HSE06 on r²SCAN geometries predicts that an O atom (bonded to 3 Ga at 1.88 to 1.89 Å) (the lower in coupling of 2 such) in a-GaZnO (Ga:Zn = 5:1) (defect-free, quenched sample 6) (remark: such values missed their lab check; a learned potential made the glass) has a ¹⁷O quadrupolar coupling constant C_Q of 5.78 MHz. HSE06 on r²SCAN geometries gives an O atom (bonded to 2 Ga and 1 Zn; 3.89 Å from the defect) at interstitial H (charge -1; as H on metal; nearest metals Ga at 1.6 Å, Zn at 1.8 Å, Ga at 2.9 Å, Ga at 3.2 Å and Zn at 3.2 Å) in amorphous Ga-Zn oxide (Ga:Zn = 2:1) (remark: such values missed their lab check; a learned potential made the glass; usually not the lowest form at this charge) a ¹⁷O quadrupolar coupling constant C_Q of 4.83 MHz.